1. Pt4Ag intermetallic (C2/m, #12), (001) facet, film 6.0 angstroms in thickness: PET-OMAD-S (machine-learned potential) surface energy 2.0 J/m²
2. MoPd3 intermetallic (I4/mmm, #139), (100) facet, film 3.8 angstroms in thickness: DFT-r2SCAN surface energy 2.1 J/m²
3. Ba4Sr4Ca5 (I4/m), (101) surface, 5.5 Å film: DFT-PBEsol surface energy 0.4 J/m²
4. Rh5Si3 (Pbam), (010) surface, 10.1 Å film: OFR2 (remark: doubtful: it includes the strain energy of another functional's geometry) surface energy 2.1 J/m²